First-principles data

At the PBEsol on rescaled r2SCAN geometries level, (100) cleavage with S replacing Cu atoms at the fracture plane in Cu in No. 225 (Γ_S = 3.92 nm⁻² (1 per 4 primitive 2D cells), cell charge q = 0, cleaved between atomic planes spaced by 1.79 Å) (remark: the same calculation in r2SCAN missed its lab check) shows a segregation energy per S atom from the bulk to the relaxed fracture surface (negative for an embrittler) of -1.31 eV and a relative change in relaxed work of separation with respect to the pure crystal of -22.6 %.

At the PBEsol on rescaled r2SCAN geometries level, (001) cleavage with S replacing Si atoms at the fracture plane in MoSi2 in No. 139 (C11b structure, 2.44 S per nm² or 1 per 4 primitive cells of the plane, charge-neutral cell, cleaved between atomic planes 1.33 Å apart, Si-terminated on both sides) (remark: not checked against measurements) shows a segregation energy per S atom from the bulk to the relaxed fracture surface (negative for an embrittler) of -2.26 eV, a relative change in relaxed work of separation with respect to the pure crystal of -16.8 % and a relaxed work of separation W_sep (both surfaces combined) of 4.39 J/m2.